{"compound": "SiH(CH₃)₂* fragmentation step giving SiHCH₃* + CH₃* on an Mo(110) slab", "method": "rev-vdW-DF2", "remark": "this method missed its lab check", "E_a from the adsorbed reactant [eV]": 0.45}
{"compound": "Ru(C₂H₅)(CO)₂* fragmentation step giving Ru(CO)₂* + C₂H₅* on an Ru(0001) slab", "method": "RPBE//rev-vdW-DF2", "E_a from the adsorbed reactant [eV]": 0.99}
{"compound": "the reaction SiH3OC(CH3)(CHC(CH3)(O))* → SiH2OC(CH3)(CHC(CH3)(O))* + H* on Rh(111)", "method": "rev-vdW-DF2", "remark": "this method missed its lab check; a lower, chelated state may have been missed; the path may rise further; the barrier may be far too high, as the path may not begin at the reactant's lowest pose; it probably has a faster way to split; only an estimate, as no saddle converged; a reactant or product has no intact minimum; further bonds break past the saddle", "E_a from the adsorbed reactant [eV]": 1.03}